{"compound": "VIr3Ga2", "space_group": "P4/mmm", "method": "DFT-r2SCAN", "formation energy from the elements [eV/atom]": -0.50}
{"compound": "CaIr2Al4", "space_group": "Pnma", "method": "DFT-r2SCAN", "formation energy from the elements [eV/atom]": -0.73}
{"compound": "Sr4SBr6", "space_group": "P42/nmc", "method": "r2SCAN+rVV10", "formation energy from the elements [eV/atom]": -2.39}
{"compound": "LiCa2NpN4", "space_group": "I4/mmm", "method": "DFT-r2SCAN", "formation energy from the elements [eV/atom]": -1.20}
{"compound": "Pd5Au5Al2", "space_group": "C2/m", "method": "DFT-r2SCAN", "formation energy from the elements [eV/atom]": -0.38}
{"compound": "CoGa2Br6Cl2", "space_group": "C2/m", "method": "r2SCAN+U+rVV10", "formation energy from the elements [eV/atom]": -0.94}
{"compound": "SrCu7O12", "space_group": "Im-3", "method": "DFT-r2SCAN", "formation energy from the elements [eV/atom]": -0.85}
{"compound": "HfVSb", "space_group": "I4/mmm", "method": "DFT-r2SCAN", "formation energy from the elements [eV/atom]": -0.43}
{"compound": "Zn2Ta2VO8", "space_group": "C2/c", "method": "r2SCAN+U", "formation energy from the elements [eV/atom]": -2.61}
{"compound": "AcInTeO6", "space_group": "P-31c", "method": "DFT-r2SCAN", "formation energy from the elements [eV/atom]": -2.17}
{"compound": "VMnRuAl", "space_group": "P4mm", "method": "DFT-r2SCAN", "formation energy from the elements [eV/atom]": -0.43}
{"compound": "CuPd4Se8", "space_group": "R-3m", "method": "DFT-r2SCAN", "formation energy from the elements [eV/atom]": -0.27}